Simulation summary

At the PBEsol level, the (11-20) surface of Mn2Fe5Co (R3m) (3.6 Å film) (remark: doubtful) shows a theoretical VBM–CBM gap of 0.0 eV.